{"compound": "initially bare α-MoO3(010), after replacing 3.1 O per nm² by S", "system": "1.29 nm^2 surface supercell", "method": "HSE06//r²SCAN+rVV10", "remark": "the slab may be too thin", "highest occupied level of the slab's upper half (relative to vacuum) [eV]": -8.24, "lowest unoccupied level of the slab's upper half (relative to vacuum) [eV]": -5.58}
{"compound": "three-step thermal ALD process for MoSi₂ with a MoF₆ dose, a SiH₄ dose and a H₂ dose, in that order, on Mo/Si-terminated tetragonal MoSi₂(110)", "system": "doses: 10 Pa for 2 s then 100 Pa for 10 s then 100 Pa for 10 s, with 5 s purges", "method": "a mean-field microkinetic model on rev-vdW-DF2 (worse than guessing on published processes)", "remark": "this model missed its lab check; some by-products' volatility is assumed; saturation is unsure, as dense layers rebuild the surface; by-products leave only because the model's crowding weakens their binding; self-limited growth; the amount may depend on the film's assumed reach", "net Mo growth per cycle (100 °C) [atoms/nm²]": 2.9, "net Si growth per cycle (100 °C) [atoms/nm²]": 5.8, "net Mo growth per cycle (200 °C) [atoms/nm²]": 2.3, "net Si growth per cycle (200 °C) [atoms/nm²]": 4.5, "net Mo growth per cycle (300 °C) [atoms/nm²]": 5.2, "net Si growth per cycle (300 °C) [atoms/nm²]": 10}
{"compound": "a (001) superlattice of rock-salt MgO and BeO", "system": "2 and 1 cation planes in turn, stress-free, space group Cm", "method": "DD-PBE0 on r²SCAN+rVV10 geometries", "remark": "not checked against measurements; the rock-salt cell is probably only metastable; functionals give different forms of the rock-salt cell", "computed band gap [eV]": 7.6}
{"compound": "aqueous etch step in which water, assisted by NH₃, cleaves the Si-Si bond of the Si cluster model SiHF₂-SiH₃", "system": "microsolvated by 3 extra waters, 1 mol/L etchant, associative route", "method": "LC-ωPBE-D3(BJ)/SMD//B3LYP-D4", "remark": "this method missed its lab check", "Gibbs energy of the reactant complex relative to the separated reactants (25 °C) [kJ/mol]": 27.4, "Gibbs energy of the first transition state relative to the separated reactants (Si-O forms and 2 H transfers, 25 °C) [kJ/mol]": 22.6, "Gibbs energy of the first intermediate relative to the separated reactants (adduct, 25 °C) [kJ/mol]": -26.6, "Gibbs energy of the second transition state relative to the separated reactants (Si-Si breaks, 25 °C) [kJ/mol]": 43.6, "Gibbs energy of the second intermediate relative to the separated reactants (with the bond broken and a new group on the center, 25 °C) [kJ/mol]": 30.9, "Gibbs energy of the third transition state relative to the separated reactants (2 H transfers, 25 °C) [kJ/mol]": 33.7}
{"compound": "clean c-TaN(100) with a distorted structure", "system": "surface Ta atom (bonded to 5 N, and to Br of the adsorbate; 0.5 Å below the adsorbate-free surface's top heavy atom; one of 2 alike) beside reacted Br2 (split into 2 × Br (on Ta)), areal coverage of 0.65 per square nanometer", "method": "RPBE ΔSCF on r²SCAN+rVV10 geometries", "remark": "its lab check passed, but had no case like this; the thin slab distorts; the surface is metastable, as it has a lower form; the slab is probably too thin, so it may be 0.4 eV off; other products may be lower", "core-level Ta 4f7/2 binding-energy shift (relative to the substrate's own line) [eV]": -0.08}
{"compound": "bare Si0.5Ge0.5(100), with buckled dimers (p(2×2))", "system": "F atom (bonded to Si of the surface; one of 2 alike) of reacted F2 (split into 2 × F (on Si)), coverage 0.82 per nm²", "method": "r²SCAN ΔSCF on r²SCAN+rVV10 geometries", "remark": "one random arrangement of the alloy; other products may be lower", "core-level F 1s binding energy (from the vacuum level of the adsorbate-free surface, calibrated to one measured line) [eV]": 690.08}
{"compound": "Ti diffusion along the Σ5 (210)[001] symmetric tilt grain boundary in fcc Cu", "method": "r²SCAN", "remark": "this method missed its lab check", "migration barrier of the pair of substitutional Ti and a vacancy on Cu sites (along [001]) [eV]": 1.02, "migration barrier of the Ti interstitial or interstitialcy (along [001]) [eV]": 1.43, "migration barrier of the Ti interstitial or interstitialcy (along [1-20]) [eV]": 1.43}
{"compound": "gas-phase formation of W(CH₃)₅Cl and SiH₂ClCH₃ from W(CH₃)₆ and SiH₂Cl₂ via ligand exchange", "method": "PW6B95-D3(BJ)//ωB97X-D3(BJ)", "remark": "not checked against measurements", "activation enthalpy at 298 K (from separated reactants, singlet path) [kJ/mol]": 119.6}
{"compound": "the reactant complex of the gas-phase ligand exchange IrF6 + Al(N(CH3)2)3 → Ir(N(CH3)2)F5 + Al(N(CH3)2)2F", "system": "quartet", "method": "PBE0-D3(BJ)//ωB97X-D3(BJ)", "remark": "not checked against measurements; spin-contaminated; strong spin-orbit coupling is left out", "enthalpy at 298 K relative to the separated reactants [kJ/mol]": -361.0}
{"compound": "CH3CH(CH3)OH adsorbed on Mo(110) precovered with 1.7 C6H6 per nm²", "system": "1.75 nm² cell", "method": "rev-vdW-DF2", "remark": "this method missed its lab check on clean surfaces", "adsorption energy (negative if bound) [eV]": -0.84}
{"compound": "zinc-blende GaP", "space_group": "F-43m", "system": "Ir on Ga's site, charge +2, atom: Ga with 4 P at 2.35 to 2.43 Å, 3.9 Å from the defect", "method": "r²SCAN", "Bader charge of Ga (ground state) [e]": 0.78, "change in the Bader charge of Ga (from the perfect crystal) [e]": -0.02}
{"compound": "the gas-phase dissociative ionization e⁻ + PtCpMe3 → PtMe3 + Cp⁺ + 2 e⁻", "method": "r²SCAN-D4//ωB97X-D3(BJ)", "remark": "not checked against measurements", "thermochemical threshold energy at 0 K [eV]": 11.20}
{"compound": "bare Ge(111), with adatoms and rest atoms (2×2)", "system": "etch step XeF2(g) → 2 F (each on 1 Ge) + Xe (near the surface, with no covalent bond to it) (XeF2 breaking its Xe-F bond), supercell cross-section 1.66 nm²", "method": "RPBE//r²SCAN+rVV10", "remark": "not checked against measurements", "adsorption energy before reaction (negative if bound) [eV]": 0.16, "reaction energy (from the separated reactants to the product) [eV]": -4.40}
{"compound": "Ru atom dissolved interstitially in amorphous Sc₂O₃", "system": "charge q = +1, E_F − E_VBM = E_g/2, mean of the per-cell minimum-energy sites", "method": "DD-PBE0 on r²SCAN geometries", "remark": "not checked against measurements; a learned potential made the glass", "solution energy (against a free Ru atom) [eV]": -2.99}
{"compound": "reaction Cu(P(CH3)3)(Cp)* → Cu(Cp)* + P(CH3)3* on Al-terminated θ-CuAl2(001) precovered with 15.9 Al per nm²", "system": "cell cross-section 1.83 nm^2", "method": "harmonic transition-state theory on rev-vdW-DF2", "remark": "this method missed its lab check on clean surfaces' barriers; an adsorbed state may be short-lived; may be too fast, as any rise to the separated fragments isn't counted", "log10 of the forward rate constant in s⁻¹ (200 °C)": 8.2, "log10 of the forward rate constant in s⁻¹ (300 °C)": 9.0, "log10 of the forward rate constant in s⁻¹ (400 °C)": 9.6}
{"compound": "amorphous In-Ga-Zn oxide (In:Ga:Zn = 5:1:6)", "system": "O atom (bonded to 1 In and 2 Zn; 3.81 Å from the defect) at interstitial H (charge +1; as a hydroxyl; nearest metals Ga at 2.4 Å, In at 2.6 Å, Zn at 2.9 Å, In at 3.1 Å and In at 3.2 Å)", "method": "r²SCAN", "remark": "such values missed their lab check; a learned potential made the glass; the sign means little, as η is near 1", "quadrupole coupling C_Q of ¹⁷O [MHz]": -3.14, "field-gradient asymmetry η": 0.92}